{"compound": "trigonal Bi₂CaMg₂", "space_group": "P-3m1", "system": "-4.5% uniaxial strain along [11-20], other dimensions held", "method": "PBEsol", "avg. NN distance rNN [Å]": 2.925, "minimum first-shell coordination distance d_min of Bi [Å]": 2.858, "distance from bismuth to the furthest atom in its first coordination sphere [Å]": 3.263}
{"compound": "HfSnN2Cl2", "system": "sheet", "method": "PBEsol", "avg. NN distance rNN [Å]": 2.309, "separation of the outermost nuclei along the surface normal [Å]": 6.549, "cell length a [Å]": 3.511, "mean distance between the tin site and the 4 closest atoms [Å]": 2.161}
{"compound": "orthorhombic Mg₃O₄Zn", "space_group": "Imm2", "system": "+2% uniaxial strain along [100], other dimensions held", "method": "PBE", "avg. NN distance rNN [Å]": 2.043, "minimum first-shell coordination distance d_min of Mg [Å]": 2.036, "distance from magnesium to the furthest atom in its first coordination sphere [Å]": 2.155}
{"compound": "monoclinic S₃Si₂Te₃Zn₂", "space_group": "C2/m", "system": "+3% shear strain between [001] and [010]", "method": "PBE", "avg. NN distance rNN [Å]": 2.433, "minimum first-shell coordination distance d_min of S [Å]": 2.203, "distance from sulfur to the furthest atom in its first coordination sphere [Å]": 2.717}
{"compound": "orthorhombic Co₂Fe₅", "space_group": "Fmmm", "system": "+2.4% biaxial strain in the (001) plane, other dimensions held", "method": "PBE", "avg. NN distance rNN [Å]": 2.477, "minimum first-shell coordination distance d_min of Fe [Å]": 2.470, "distance from iron to the furthest atom in its first coordination sphere [Å]": 2.523}
{"compound": "orthorhombic HfO₈Sn₂W", "space_group": "Pmmm", "system": "on the lattice of HfWTi2O8", "method": "PBEsol", "avg. NN distance rNN [Å]": 1.981, "mean distance between the tin site and the 6 closest atoms [Å]": 2.019}
{"compound": "trigonal AsGaInN", "space_group": "P3m1", "system": "+3.6% uniaxial strain along [1-100], other dimensions held", "method": "PBEsol", "avg. NN distance rNN [Å]": 2.248, "minimum first-shell coordination distance d_min of As [Å]": 2.541, "distance from arsenic to the furthest atom in its first coordination sphere [Å]": 2.565}
{"compound": "hexagonal iron germanide", "system": "+1.2% shear strain between [0001] and [1-100]", "method": "PBEsol", "avg. NN distance rNN [Å]": 2.433, "minimum first-shell coordination distance d_min of Fe [Å]": 2.427, "distance from iron to the furthest atom in its first coordination sphere [Å]": 2.455}
{"compound": "PbZnSeTe", "space_group": "P3m1", "system": "on the lattice of PbCdSeTe", "method": "PBE", "avg. NN distance rNN [Å]": 2.733, "mean distance between the zinc site and the 4 closest atoms [Å]": 2.774}
{"compound": "K2TaVO6", "space_group": "Fm-3m", "system": "on the lattice of K2TaNbO6", "method": "PBEsol", "avg. NN distance rNN [Å]": 2.130, "mean distance between the vanadium site and the 6 closest atoms [Å]": 1.946}
{"compound": "monoclinic MoNbS₃", "space_group": "P2₁/m", "system": "+0.75% shear strain between [001] and [010]", "method": "r2SCAN", "avg. NN distance rNN [Å]": 2.421, "minimum first-shell coordination distance d_min of S [Å]": 2.331, "distance from sulfur to the furthest atom in its first coordination sphere [Å]": 2.793}
{"compound": "tetragonal zinc indate", "space_group": "I4/mmm", "system": "on the lattice of ZnLa2O4", "method": "PBEsol", "avg. NN distance rNN [Å]": 2.031, "average distance from the In site to the atoms in its nearest-neighbour shell [Å]": 2.095}
{"compound": "orthorhombic tantalum nickel sulfide", "space_group": "Cmcm", "system": "+1% biaxial strain in the (010) plane, other dimensions held", "method": "PBE+D3(BJ)", "avg. NN distance rNN [Å]": 2.343, "minimum first-shell coordination distance d_min of S [Å]": 2.214, "distance from sulfur to the furthest atom in its first coordination sphere [Å]": 2.546}
{"compound": "GeYSbTe4", "system": "sheet", "method": "PBE", "avg. NN distance rNN [Å]": 2.974, "separation of the outermost nuclei along the surface normal [Å]": 11.54, "cell length a [Å]": 4.276, "mean distance between the yttrium site and the 6 closest atoms [Å]": 3.086}
{"compound": "GeSi3C4", "space_group": "P3m1", "system": "+1.5% uniaxial strain along [0001], other dimensions held", "method": "PBEsol", "avg. NN distance rNN [Å]": 1.907, "minimum first-shell coordination distance d_min of C [Å]": 1.894, "distance from carbon to the furthest atom in its first coordination sphere [Å]": 2.015}
{"compound": "monoclinic Ga₂In₂P₃Sb", "space_group": "Pm", "system": "on the lattice of In2Ga2As3Sb", "method": "PBEsol", "avg. NN distance rNN [Å]": 2.515, "mean distance between the phosphorus site and the 4 closest atoms [Å]": 2.539}